Calculated properties

| Compound | Space group | Functional | Static dielectric constant |
|---|---|---|---|
| HgCd4S5 | R3m | r²SCAN and r²SCAN+rVV10 | 10.9 |
| tetragonal GaCrSbO6 | P42nm, No. 102 | r²SCAN+U and HSE06 | 20.5 |
| Bi3SbTe6 | R-3m | r²SCAN and r²SCAN+rVV10 | 88.6 |
| Y2CoCrO6 | P21/c | r²SCAN+U and HSE06 | 15.0 |
| cubic double perovskite Ba2ScTaO6 | - | DFT-r2SCAN | 38.4 |
| rhombohedral K4BeP2 | R-3m, No. 166 | r²SCAN and r²SCAN+rVV10 | 7.6 |
| rhombohedral AgBi2VO6 | R3, No. 146 | DFT-r2SCAN | 33.4 |
| Y3O2F5 | Pnma | DFT-r2SCAN | 12.6 |
| CaAg2Te2 | P-3m1 | r²SCAN and r²SCAN+rVV10 | 13.6 |
| AlPSe2S2 | P222 | r²SCAN and r²SCAN+rVV10 | 5.4 |
| monoclinic AsP5 | Cm, No. 8 | r²SCAN and r²SCAN+rVV10 | 12.1 |
| monoclinic Ba2SrMoO6 | C2/m, No. 12 | DFT-r2SCAN | 29.0 |
| rhombohedral TlErSe2 | R-3m, No. 166 | r²SCAN and r²SCAN+rVV10 | 21.0 |
| Rb2Hg2PdBr8 | C2/m | r²SCAN and r²SCAN+rVV10 | 9.1 |
| orthorhombic Mg2CdSeS2 | Cmc21, No. 36 | r²SCAN and r²SCAN+rVV10 | 7.3 |
| orthorhombic SrDy2S4 | Pnma, No. 62 | DFT-r2SCAN | 16.0 |